DFT results

CdZn4Se4Te (space group Imm2), (100) face, 8.2 Å thick / DFT (LDA) / CBM depth below vacuum 4.07 eV
Hf3TiPd2 (space group P4mm), neutral Pd vacancy (8-fold site), 24-atom cell / DFT-PBEsol / N(E) within ~0.4 eV of E_F 0.758 states/eV per atom
MoRu3Si2 (space group P4/mmm), Mn substituting for Ru (13-fold site), 1 in 12 / DFT-HSE06 (remark: doubtful: the cell isn't fully relaxed) / energy of substitution 2.62 eV
PdNiSn4 (space group P21/c) / DFT-PBEsol / volume 20.7 A^3/atom